First-principles data

[r²SCAN+U] SrCrO4 (I41/a): bulk modulus = 77 GPa
[r²SCAN] trigonal calcium nitride (P-3m1): bulk modulus = 69 GPa
[r²SCAN] tetragonal ordered Hg0.4Cd0.6Se0.2S0.8 (I-4m2): bulk modulus = 58 GPa
[PBEsol] rock-salt ScSb (Fm-3m): bulk modulus = 73 GPa [observed: bulk modulus 58 GPa]
[r²SCAN] monoclinic W2V3 (C2/m), non-spin-polarized: bulk modulus = 242 GPa
[r²SCAN] orthorhombic Fe5B6 (Cmmm): bulk modulus = 237 GPa
[r²SCAN] fluorite-type cobalt disilicide: bulk modulus = 198 GPa [observed: CoSi2 (Fm-3m): bulk modulus 158 GPa (298 K, 660 Å film on Si(100), from fitted C11 and C12, Brillouin scattering)]
[r²SCAN] TiMoN2 (P4/mmm): bulk modulus = 288 GPa
[r²SCAN] tetragonal BeLiP (P4/nmm): bulk modulus = 64 GPa
[r²SCAN] hexagonal AuScSi (P-6m2): bulk modulus = 125 GPa
[r²SCAN] YRu2Si2 (I4/mmm), no spin: bulk modulus = 160 GPa
[r²SCAN] cubic SnPdZr (F-43m): bulk modulus = 129 GPa
[r²SCAN+rVV10] monoclinic Nb2TiZnO8 (P2): bulk modulus = 179 GPa
[r²SCAN] tetragonal Zr9S2 (I4_1/amd): bulk modulus = 111 GPa
[r²SCAN+rVV10] NaSrBr3 (R-3): bulk modulus = 21 GPa
[r²SCAN+rVV10] B4C (Cm): bulk modulus = 248 GPa [observed: B4C (R-3m): bulk modulus 253.7 GPa (298 K)]